Computed values

Compound & System & Method & Remark & Thermochemical threshold energy at 0 K [eV] \\
\hline
dissociative electron attachment to gas-phase TiCl$_3$(OSiH$_3$) producing TiCl$_3$⁻ and SiH$_3$O & - & ωB97M-V//ωB97X-D3(BJ) & not checked against measurements; unsure, as CCSD(T) disagrees & 2.32 \\
dissociative electron attachment to gas-phase Pb(OH)$_2$ producing Pb(OH)⁻ and OH & - & CCSD(T)//ωB97X-D3(BJ) & not checked against measurements & 2.65 \\
electron-impact ion-pair formation from gas-phase CH$_2$FCl giving CHFCl⁺ and H⁻ & - & ωB97M-V//ωB97X-D3(BJ) & not checked against measurements & 11.75 \\
gas-phase ion-pair process e⁻ + MoOCl(OH) → MoOCl⁺ + OH⁻ + e⁻ & - & CCSD(T)//ωB97X-D3(BJ) & not checked against measurements; some of this molecule's thresholds have a large triples correction & 11.11 \\
dissociative (e,2e) ionization of gas-phase SnF(NH$_2$) to NH$_2$⁺ and neutral SnF & - & ωB97M-V//ωB97X-D3(BJ) & not checked against measurements & 14.44 \\
the gas-phase dissociative ionization e⁻ + SiCl2BrI → SiCl2I + Br⁺ + 2 e⁻ & - & r2SCAN-D4//ωB97X-D3(BJ) & not checked against measurements & 15.50 \\
gas-phase dissociative ionization e⁻ + 4-CF3C6H4NH2 → C6H6N⁺ (SMILES Nc1cc[c]cc1) + CF3 + 2 e⁻ & parent molecule: 4-(trifluoromethyl)aniline & ωB97M-V//ωB97X-D3(BJ) & - & 12.49 \\
gas-phase ion-pair formation e⁻ + GaMe2F → GaMeF⁺ + CH3⁻ + e⁻ & - & PBE0-D3(BJ)//ωB97X-D3(BJ) & not checked against measurements & 10.48 \\
gas-phase dissociative electron attachment e⁻ + InMe(OH) → InMe + OH⁻ & - & r2SCAN-D4//ωB97X-D3(BJ) & not checked against measurements & 0.97 \\
gas-phase dissociative electron attachment e⁻ + AlMe2(OEt) → AlMe(OEt) + CH3⁻ & - & ωB97M-V//ωB97X-D3(BJ) & not checked against measurements & 3.57 \\
electron-attachment-induced cleavage of vapor-phase Ni(O)H into neutral NiO and the atomic hydrogen anion & - & ωB97M-V//ωB97X-D3(BJ) & not checked against measurements; a ground state's spin is unsure & 1.41 \\
gas-phase dissociative electron attachment e⁻ + GeH2MeCl → GeHMeCl⁻ + H & - & PBE0-D3(BJ)//ωB97X-D3(BJ) & not checked against measurements & 1.35 \\